Simulation summary

Task: estimate the GLLB-SC result for Ba2BiTaO6 [C2/m] (-4.5% uniaxial strain along [010], other dimensions held) (remark: doubtful).
Answer: reciprocal of the direction-averaged inverse hole effective mass 0.474 mₑ